{"formula": "Na2MgHfSe4", "sg": "No. 10", "xc": "r²SCAN shifted to the HSE06 gap", "refractive index extrapolated to infinite wavelength": 2.51, "electronic dielectric constant": 6.29, "index of refraction at 589 nm": 2.58, "birefringence in the long-wavelength limit": 0.238, "double refraction for 589 nm light": 0.427, "direct absorption onset at α = 1 μm⁻¹ [eV]": 1.76}
{"formula": "Bi2SeS2", "sg": "No. 71", "xc": "r²SCAN+rVV10", "theoretical slope of the minimum direct gap vs. ln(V/V_0) [eV]": 3.73, "inverse volume compressibility [GPa]": 35.8}
{"formula": "Hf2Cu2Be15", "sg": "No. 166", "xc": "r2SCAN", "Re(ε) at 633 nm": -4.2, "Im(ε) at 633 nm": 16}
{"formula": "Ca2MnRh4Sb3", "sg": "No. 115", "xc": "r2SCAN", "total magnetic moment per atom [μB/atom]": 0.00}
{"formula": "ordered Zr0.8Ti0.2", "sg": "No. 72", "xc": "r2SCAN", "450 nm reflectance [%]": 57, "550 nm reflectance [%]": 58, "633 nm reflectance [%]": 57, "650 nm reflectance [%]": 58}
{"formula": "TiMoRe", "sg": "Cmcm", "xc": "r2SCAN", "bare plasma frequency ω_pl [eV]": 5.73, "root-mean-square Fermi velocity [×10⁵ m/s]": 6.78, "ρ_0λ product [×10⁻¹⁶ Ω m²]": 10.5, "minimum plasma energy ħω_p [eV]": 4.31, "largest principal plasma frequency [eV]": 6.63, "ρλ product along the best axis [×10⁻¹⁶ Ω m²]": 7.84}
{"formula": "C8H20Cl4CuN2O4", "sg": "No. 14", "xc": "r²SCAN+rVV10", "avg. Bader charge (N) [e]": -1.13, "avg. Bader charge (H) [e]": 0.24, "avg. Bader charge (Cu) [e]": 1.00, "avg. Bader charge (C) [e]": 0.49, "avg. Bader charge (O) [e]": -1.25, "avg. Bader charge (Cl) [e]": -0.65}
{"formula": "CsCaNdBr6", "sg": "No. 163", "xc": "r²SCAN+rVV10", "average volume per atom [A^3/atom]": 40.8}